First-principles data

## NaKH₂O₂ (Pm)
PBEsol results
volume: 13 Å³/atom